Simulation summary

| formula | space group | case | theory | calculated lowest direct band-gap energy E_dir [eV] |
|---|---|---|---|---|
| cubic perovskite cesium lead triiodide | - | - | PBEsol0 | 2.483 |
| ordered CdTe0.5Se0.5 | P-4m2 | -3.6% equibiaxial strain in (110) | HSE06@PBE | 1.088 |
| AsBaCaI | Pmm2 | using the BaCaPI cell parameters | HSE06 | 1.690 |
| CdZn2O3 | Cm | +3% uniaxial strain along [100] | HSE06@PBE | 1.732 |